Computed values

formula	symmetry	system	theory	remark	result
Co₄FeCuSe₈	I-4m2	neutral Fe(Co), 28 atoms per supercell	r2SCAN+rVV10	not the ground state	electronic density of states near the Fermi level (within about 0.4 eV) 0.375 states/eV per atom; spin polarization ratio near the Fermi energy -11.94 %; net μ_spin per cell 9.532 μ_B; maximum local spin moment 3.179 μ_B
fluorite PuO₂	-	-	PBEsol+U	doubtful	electronic density of states near the Fermi level (within about 0.4 eV) 0.764 states/eV per atom; spin polarization ratio near the Fermi energy 100 %
Ag₃AuZn	Cm	-	r²SCAN	-	electronic density of states near the Fermi level (within about 0.4 eV) 0.264 states/eV per atom
Sc3Zn4Si2	P-62m	-	HSE06	-	electronic density of states near the Fermi level (within about 0.4 eV) 0.275 states/eV per atom; shear modulus (VRH average) 78.32 GPa; Young's modulus (Voigt–Reuss–Hill average) 185.5 GPa; elastic tensor component C11 189.5 GPa; elastic tensor component C12 41.97 GPa; elastic tensor component C13 59.45 GPa
SnHgSr	Cmc2₁	Zr(Sr), 1-in-8 replacement	r2SCAN+SOC	-	electronic density of states near the Fermi level (within about 0.4 eV) 0.336 states/eV per atom
AlNb₄C₂P	P-6m2	Si(Al), 1-in-4 replacement	rMS-RPBEl	-	electronic density of states near the Fermi level (within about 0.4 eV) 0.371 states/eV per atom
Pd₂RuSc₃	P4/mmm	-	MS0	-	electronic density of states near the Fermi level (within about 0.4 eV) 0.474 states/eV per atom
Pd6Sb2P	P31m	-	AM05	-	electronic density of states near the Fermi level (within about 0.4 eV) 0.533 states/eV per atom
1T-SiTe2	P-3m1	Ti substituting for Si, 1 in 9	OFR2	-	electronic density of states near the Fermi level (within about 0.4 eV) 0.481 states/eV per atom
Y₈Si₃Te₃Se	R-3m	neutral Seᵢ, 30 atoms per supercell	HSE06	-	electronic density of states near the Fermi level (within about 0.4 eV) 0.273 states/eV per atom
Au₂Pd₉Mn	P4/mmm	-	r2SCAN+rVV10	-	electronic density of states near the Fermi level (within about 0.4 eV) 0.930 states/eV per atom; spin polarization ratio near the Fermi energy -14.64 %; maximum local spin moment 4.263 μ_B
AlNb₂C MAX phase	P6₃/mmc	Lu(Nb), 1-in-16 replacement	GGA-PBEsol	-	electronic density of states near the Fermi level (within about 0.4 eV) 0.363 states/eV per atom
W₄VTa	P4/mmm	-	HISS	-	electronic density of states near the Fermi level (within about 0.4 eV) 0.445 states/eV per atom
ZnCu₄Zr	F-43m	-	r²SCAN	-	electronic density of states near the Fermi level (within about 0.4 eV) 0.330 states/eV per atom
Sn₅RhLa	P4/mmm	-	rev-vdW-DF2	-	electronic density of states near the Fermi level (within about 0.4 eV) 0.492 states/eV per atom
NiTi₄Zr₃Si₈	Pm	-	LDA	-	electronic density of states near the Fermi level (within about 0.4 eV) 0.493 states/eV per atom